At the WC level, In2GaAl2P5 (#8) shows a reciprocal of the direction-averaged inverse hole effective mass of 0.252 m_e. According to DFT (PBE), Fe2SbAsS2 (Pc) (remark: doubtful) has a reciprocal of the direction-averaged inverse hole effective mass of 1.035 m_e. According to PBE+D3(BJ), Sn3ZnO4 (#25) has a reciprocal of the direction-averaged inverse hole effective mass of 0.678 m_e, a shear modulus (VRH average) of 19.07 GPa, a Hill-averaged Young's modulus of 47.77 GPa and a ν_VRH of 0.252. At the DFT (LDA) level, SnGeBi4Te8 (C2/m) shows a reciprocal of the direction-averaged inverse hole effective mass of 0.085 m_e. At the DFT (PBE) level, NbAsO5 (Pnma) (remark: doubtful) shows a reciprocal of the direction-averaged inverse hole effective mass of 2.388 m_e. At the AM05 level, Sc4InN5 (#87) shows a reciprocal of the direction-averaged inverse hole effective mass of 0.439 m_e. At the DFT (PBE) level, In4ScAlN6 (#8) shows a reciprocal of the direction-averaged inverse hole effective mass of 0.415 m_e, a shear modulus (VRH average) of 57.11 GPa, a Hill-averaged Young's modulus of 149.9 GPa, a highest zone-center phonon frequency of the computed cell of 650.1 cm-1, an alloy formation enthalpy from the Cmc21 parent compounds In2AlN3 and In2ScN3 of 11.00 meV atom⁻¹ and a ν_VRH of 0.313. At the DFT (PBE) level, Cd6S4TeSe (#21) shows a reciprocal of the direction-averaged inverse hole effective mass of 0.220 m_e, a shear modulus (VRH average) of 15.96 GPa, a Hill-averaged Young's modulus of 43.11 GPa, a highest zone-center phonon frequency of the computed cell of 260.9 cm-1, an alloy formation enthalpy from the I-4m2 parent compounds Cd3S2Se and Cd3S2Te of 1.318 meV atom⁻¹ and a ν_VRH of 0.350. At the PBE+D3(BJ) level, MgCdZn2O4 (#8) shows a reciprocal of the direction-averaged inverse hole effective mass of 0.575 m_e. According to rev-vdW-DF2, a sheet of WS2 (P63/mmc) (2 layers) has a reciprocal of the direction-averaged inverse hole effective mass of 0.875 m_e. At the DFT (LDA) level, a sheet of PbAs2Se2Te2 (R-3m) (1 layer) shows a reciprocal of the direction-averaged inverse hole effective mass of 0.204 m_e. At the PBE+U level, Cu2InGaO4 (#164) (remark: doubtful) shows a reciprocal of the direction-averaged inverse hole effective mass of 2.128 m_e. According to PBE+D3(BJ), an isolated sheet of Mo2S2SeTe (#8) (N = 2 layers) has a reciprocal of the direction-averaged inverse hole effective mass of 1.406 m_e. According to mBJ, HZO (#50) (remark: doubtful) has a reciprocal of the direction-averaged inverse hole effective mass of 1.596 m_e. At the SCAN level, an isolated sheet of Sn2Ge2SeS7 (remark: doubtful) shows a reciprocal of the direction-averaged inverse hole effective mass of 0.421 m_e. At the DFT (LDA) level, Al2TaNbO8 (Cm) shows a reciprocal of the direction-averaged inverse hole effective mass of 2.671 m_e and an alloy formation enthalpy from the C2/m parent compounds AlTaO4 and AlNbO4 of 0.048 meV atom⁻¹. According to rev-vdW-DF2, SnBiSbTe4 (#160) (remark: doubtful: the gap is so narrow that the bands may be inverted) has a reciprocal of the direction-averaged inverse hole effective mass of 0.065 m_e. At the DFT (PBEsol) level, CdZnAl3GaO8 (#160) shows a reciprocal of the direction-averaged inverse hole effective mass of 0.997 m_e and an alloy formation enthalpy from the F-43m parent compounds CdZnGa4O8 and CdZnAl4O8 of 3.618 meV atom⁻¹. According to DFT (PBEsol), Ba5CdO6 (#47) (remark: doubtful) has a reciprocal of the direction-averaged inverse hole effective mass of 0.919 m_e. At the DFT (PBE) level, Ge3SeS5 (#5) (remark: doubtful) shows a reciprocal of the direction-averaged inverse hole effective mass of 2.321 m_e. According to DFT (LDA), Ba2Sr2HfZr3O12 (#99) (remark: doubtful) has a reciprocal of the direction-averaged inverse hole effective mass of 1.204 m_e. According to DFT (PBEsol), CsRbY2Cd2N4 (#16) has a reciprocal of the direction-averaged inverse hole effective mass of 1.108 m_e and a highest zone-center phonon frequency of the computed cell of 541.6 cm-1. According to DFT (PBE), LuGaO3 (#161) (remark: doubtful) has a reciprocal of the direction-averaged inverse hole effective mass of 6.602 m_e. At the DFT (PBE) level, CoAsP (#4) shows a reciprocal of the direction-averaged inverse hole effective mass of 0.631 m_e. At the DFT (PBEsol) level, sodium tellurite (#150) shows a reciprocal of the direction-averaged inverse hole effective mass of 3.748 m_e. At the r²SCAN+rVV10 level, GeBiSbTe4 (#160) (remark: doubtful: the gap is so narrow that the bands may be inverted) shows a reciprocal of the direction-averaged inverse hole effective mass of 0.338 m_e. According to DFT (PBEsol), YLuScAlO6 (#146) has a reciprocal of the direction-averaged inverse hole effective mass of 1.859 m_e, a shear modulus (VRH average) of 79.08 GPa, a Hill-averaged Young's modulus of 205.5 GPa, a c11 of 318.3 GPa, a c12 of 152.9 GPa and a c13 of 110.7 GPa. According to DFT (PBEsol), an isolated sheet of HfPtS4 (#10) (1-layer) (remark: doubtful: the cell's symmetry or starting geometry may have kept it from a lower structure) has a reciprocal of the direction-averaged inverse hole effective mass of 0.710 m_e. According to PBE+D3(BJ), GaAlB2N4 (#8) has a reciprocal of the direction-averaged inverse hole effective mass of 0.689 m_e. According to DFT (r2SCAN), KTlAg6Se4 (Cm) (remark: doubtful) has a reciprocal of the direction-averaged inverse hole effective mass of 0.478 m_e. At the DFT (PBE) level, TiSn2SiO8 (P3m1) shows a reciprocal of the direction-averaged inverse hole effective mass of 2.603 m_e. At the PBEsol+D3(BJ) level, α-bismuth selenide shows a reciprocal of the direction-averaged inverse hole effective mass of 0.225 m_e. Experimentally, Bi2Se3 (R-3m) has a hole mass of 0.12 m_e.